According to r2SCAN, TiV2Al4 [#139] has a lightness (L*) of 76, a color coordinate a* of 1, a colour coordinate b* of 8 and a CIELAB chroma of 8.